DFT results

At the r²SCAN level, RhRu₅Y₆ (No. 71) shows a worst-axis ρ_0λ of 12.4 ×10⁻¹⁶ Ω m².
At the r²SCAN level, Sm2Co15Ga2 (R-3m) shows a worst-axis ρ_0λ of 18.8 ×10⁻¹⁶ Ω m² and a spin polarization of the current of 60 %.
According to r²SCAN, Sn₂Y₅Ge₂ (No. 64) has a worst-axis ρ_0λ of 61.4 ×10⁻¹⁶ Ω m².
At the r²SCAN level, YScZn4 (Immm) shows a worst-axis ρ_0λ of 15.6 ×10⁻¹⁶ Ω m².
According to r²SCAN, Ti3MoZn2 (Cmmm) has a worst-axis ρ_0λ of 21.0 ×10⁻¹⁶ Ω m².
According to r²SCAN, SnAl₃Au₄Sr₂ (No. 115) has a worst-axis ρ_0λ of 73.5 ×10⁻¹⁶ Ω m².
At the r²SCAN level, ZrGeSi (No. 63) shows a worst-axis ρ_0λ of 60.8 ×10⁻¹⁶ Ω m².
At the r²SCAN level, Ba₂Si₃ (No. 63) shows a worst-axis ρ_0λ of 146 ×10⁻¹⁶ Ω m².
At the r²SCAN level, Ga₂VTa₂ (No. 127) shows a worst-axis ρ_0λ of 22.8 ×10⁻¹⁶ Ω m².
At the r²SCAN level, AuPdIrLa₂ (No. 129) shows a worst-axis ρ_0λ of 48.3 ×10⁻¹⁶ Ω m².
According to r²SCAN, Sc6Pt5Ge (P2/m) has a worst-axis ρ_0λ of 19.9 ×10⁻¹⁶ Ω m².
At the r²SCAN level, Ba2CaCu2 (P4/mbm) shows a worst-axis ρ_0λ of 33.5 ×10⁻¹⁶ Ω m².
According to r²SCAN, Ga₃ZnPd₄Ba₂ (No. 115) has a worst-axis ρ_0λ of 27.2 ×10⁻¹⁶ Ω m².
According to r²SCAN, La3Ir2Zn9 (Immm) has a worst-axis ρ_0λ of 26.3 ×10⁻¹⁶ Ω m².
According to r²SCAN, Fe₂TaSc (No. 123) has a worst-axis ρ_0λ of 28.9 ×10⁻¹⁶ Ω m².
According to r²SCAN+rVV10, IrSr₂Si (No. 160) has a worst-axis ρ_0λ of 47.5 ×10⁻¹⁶ Ω m².
According to r²SCAN, AlAuZr₄N₂ (No. 187) has a worst-axis ρ_0λ of 43.4 ×10⁻¹⁶ Ω m².
At the r²SCAN level, Al₂NiYb (No. 63) shows a worst-axis ρ_0λ of 18.9 ×10⁻¹⁶ Ω m².
At the r²SCAN level, GaCo₃La₆ (No. 11) shows a worst-axis ρ_0λ of 53.0 ×10⁻¹⁶ Ω m².
According to r²SCAN, Zr4AgAuC2 (Amm2) has a worst-axis ρ_0λ of 24.6 ×10⁻¹⁶ Ω m².
At the r²SCAN level, ScNiAl2 (Cmcm) shows a worst-axis ρ_0λ of 24.9 ×10⁻¹⁶ Ω m².
At the r²SCAN level, Pt₆Ni₅Sb (No. 71) shows a worst-axis ρ_0λ of 14.2 ×10⁻¹⁶ Ω m² and a spin polarization of the current of 62 %.
At the r²SCAN level, SnIn₃Mg₁₂ (No. 123) shows a worst-axis ρ_0λ of 12.4 ×10⁻¹⁶ Ω m².
At the r²SCAN level, Ga₂Au₂MgCa (No. 164) shows a worst-axis ρ_0λ of 27.5 ×10⁻¹⁶ Ω m².
At the r²SCAN level, Sc4Pd5Cu (P4/mmm) shows a worst-axis ρ_0λ of 10.4 ×10⁻¹⁶ Ω m².
At the r²SCAN level, Ru₆Nb₃Ta (No. 11) shows a worst-axis ρ_0λ of 24.2 ×10⁻¹⁶ Ω m².
According to r²SCAN, WTi₄C₄N (No. 166) has a worst-axis ρ_0λ of 13.0 ×10⁻¹⁶ Ω m².
According to r²SCAN, Ga₄Pt₂MgSr (No. 38) has a worst-axis ρ_0λ of 22.1 ×10⁻¹⁶ Ω m².
At the r²SCAN level, V2Ga (Pnma) shows a worst-axis ρ_0λ of 30.9 ×10⁻¹⁶ Ω m² and a spin polarization of the current of -6 %.
According to r²SCAN, Zr6AlSb2 (P-62m) has a worst-axis ρ_0λ of 84.3 ×10⁻¹⁶ Ω m².
At the r²SCAN level, TcSr₃O₆ (No. 14) shows a worst-axis ρ_0λ of 198 ×10⁻¹⁶ Ω m² and a spin polarization of the current of 100 %.
At the r²SCAN level, Ca2Zn3Si (Fmmm) shows a worst-axis ρ_0λ of 21.4 ×10⁻¹⁶ Ω m².